DFT results

Calculations on orthorhombic Ag3TeSe4 [Cmmm] with r2SCAN+rVV10 yield a ΔHf of -0.06 eV/atom. Calculations on delafossite LuAgO2 with r2SCAN yield a ΔHf of -2.46 eV/atom. Calculations on orthorhombic Sr2HfS4 [Pbca] (no spin) with r2SCAN+rVV10 yield a ΔHf of -2.17 eV/atom. Calculations on monoclinic BaBi2O4 [C2/c] with r2SCAN yield a ΔHf of -1.80 eV/atom. Calculations on orthorhombic AlVO4 (aluminium orthovanadate) [Cmcm] with HSE06 yield a ΔHf of -2.69 eV/atom. Calculations on Hf5Pt [P4/mmm] with r2SCAN+rVV10 yield a ΔHf of -0.34 eV/atom. Calculations on rhombohedral Pd3CdPbS2 [R-3m] with r2SCAN yield a ΔHf of -0.48 eV/atom. Calculations on orthorhombic ZrNiSi [Pnma] with r2SCAN yield a ΔHf of -0.94 eV/atom.